Calculated properties

crystal & symmetry & case & theory & ionisation energy [eV] \\
\hline
BiTiSbO6 & P-31c & (0001) surface, ending in half a plane of Bi over 3 O, from the bulk band edges & r2SCAN & 5.19 \\
CdAg$_2$GeTe$_4$ (1 1 2) surface & I$\bar{4}$ & outermost layer Te, subsurface Ag$_2$CdGe, from the bulk band edges & r2SCAN+rVV10 & 5.85 \\
Sb$_2$Te$_2$S (0 1 1) surface & Pnma & outermost layer Te, subsurface Sb, from the bulk band edges & HSE06 & 5.04 \\
barium orthoborate (10$\bar{1}$1) surface & R$\bar{3}$c & outermost layer O, subsurface BaBO, from the bulk band edges & r2SCAN & 4.08 \\